DFT results

1. orthorhombic BaSr2SnS4 (space group Imma): r2SCAN+rVV10 shifted to the HSE06 gap calculated absorption onset relative to the band gap 0.07 eV, threshold energy for direct absorption of 10 per micrometer 3.44 eV, absorption coefficient at 589 nm from direct transitions 0.00 per μm, ideal solar conversion efficiency of a 0.5 micron thick PV cell without phonon-assisted absorption 7.1 %